DFT results

Within an optimally tuned hybrid (PBE-based, with a spin-orbit correction), ordered Ga0.5Al0.5As0.5P0.5 (R3m, no. 160) is found to have a computed excess of the least direct gap over the band gap, by the optimally tuned hybrid of 0.00 eV.
Within an optimally tuned hybrid (PBE-based, with a spin-orbit correction), CuMgInTe3 (C2221) is found to have a computed excess of the least direct gap over the band gap, by the optimally tuned hybrid of 0.00 eV.
Within an optimally tuned hybrid (PBE-based), MgSiO3 (magnesium metasilicate) (Pbcn, no. 60) is found to have a computed excess of the least direct gap over the band gap, by the optimally tuned hybrid of 0.00 eV, a tuned share of exact exchange at short range of 37.8 % and a spread of the Wannier function that it's tuned on of 0.83 Å².
SrZr(BO3)2 (R-3, no. 148) was studied in an optimally tuned hybrid (PBE-based, with a spin-orbit correction), where its computed excess of the least direct gap over the band gap, by the optimally tuned hybrid equals 0.00 eV.
BaCa2O3 (P-3m1, no. 164) was studied in an optimally tuned hybrid (PBE-based, with a spin-orbit correction), where its computed excess of the least direct gap over the band gap, by the optimally tuned hybrid equals 0.21 eV.
Within an optimally tuned hybrid (PBE-based, with a spin-orbit correction), Ga4SnO8 (C2/m, no. 12) is found to have a computed excess of the least direct gap over the band gap, by the optimally tuned hybrid of 0.04 eV.
Au2SbS2 (C2/m, no. 12) was studied in an optimally tuned hybrid (PBE-based, with a spin-orbit correction), where its computed excess of the least direct gap over the band gap, by the optimally tuned hybrid equals 0.43 eV.
Within an optimally tuned hybrid (PBE-based, with a spin-orbit correction), BeCdGe2As4 (I-4) is found to have a computed excess of the least direct gap over the band gap, by the optimally tuned hybrid of 0.09 eV.
lanthanum borogermanate stillwellite (P3_1, no. 144) was studied in an optimally tuned hybrid (PBE-based, with a spin-orbit correction), where its computed excess of the least direct gap over the band gap, by the optimally tuned hybrid equals 0.02 eV.
ZnAlSbTe (R3m, no. 160) was studied in an optimally tuned hybrid (PBE-based, with a spin-orbit correction), where its computed excess of the least direct gap over the band gap, by the optimally tuned hybrid equals 0.00 eV.
Si2BAs (I-42d, no. 122) was studied in an optimally tuned hybrid (PBE-based, with a spin-orbit correction), where its computed excess of the least direct gap over the band gap, by the optimally tuned hybrid equals 0.00 eV.
Within an optimally tuned hybrid (PBE-based, with a spin-orbit correction), Sr2SnSe4 (Ama2, no. 40) is found to have a computed excess of the least direct gap over the band gap, by the optimally tuned hybrid of 0.00 eV.